Simulation summary

clean (110) face of SnO<sub>2</sub> in the rutile structure, surface Sn atom (bonded to 5 O, and to O of the adsorbate; 1.5 Å below the adsorbate-free surface's top heavy atom; one of 2 alike) beside reacted hexafluoroacetylacetone (enol) (split into C5HF6O2 (on Sn) and H (on O)), coverage 0.78 per nm² by HSE06 ΔSCF on r²SCAN+rVV10 geometries (remark: its lab check passed, but had no case like this; its calibration, in a metal, may not carry over; other products may be lower) => binding energy E<sub>b</sub> of the tin 3d5/2 level with respect to the vacuum level of the surface without adsorbates (calibrated to one measured line) 493.51 eV